Simulation summary

* baddeleyite-type hafnium oxide, H–Al complex (H_i–Al_Hf), charge -2, atom: O with 1 Al at 1.94 Å and 2 Hf at 2.01 to 2.06 Å, 1.9 Å from the defect: r²SCAN ΔSCF (remark: such values missed their lab check) core-level O 1s binding-energy shift (relative to the same site in the perfect crystal) -0.65 eV, core-level O 1s binding-energy shift (relative to the mean over O's sites in the perfect crystal) -0.90 eV, initial-state part of the O 1s shift (relative to the same site in the perfect crystal) -0.77 eV, final-state (screening) part of the O 1s shift (relative to the same site in the perfect crystal) 0.12 eV
* non-crystalline In-Zn oxide of metal composition In:Zn = 5:1, O atom (neighbours Zn at 2.01 Å (which has 5 O), In at 2.17 Å (5 O), In at 2.23 Å (6 O), In at 2.31 Å (6 O); 3.99 Å from the defect) at interstitial H (charge -1; as H on metal; nearest metals In at 2.0 Å, In at 2.0 Å, In at 2.7 Å, In at 3.1 Å and In at 3.2 Å): r²SCAN ΔSCF (remark: not checked against measurements; a learned potential made the glass; usually not the lowest form at this charge; includes a lasting rearrangement of the glass; without the cell's charged background, about 0.2 eV higher per unit of positive charge) core-level O 1s binding-energy shift (relative to its element's mean in the defect-free film) -0.48 eV